Q: What does r²SCAN+D3(BJ) give for orthorhombic AlB3N4 in Imm2, #44 (pressure: 2 GPa)?
A: The first-shell Al bond distance (max.) is 1.684 Å and the relative volume change is -5.281 %.

Task: estimate the PBEsol result for gamma-AlH3 ((010) biaxial strain, ε = -4.5%).
Answer: first-shell Al bond distance (max.) 1.792 Å and (010) out-of-plane strain 2.422 %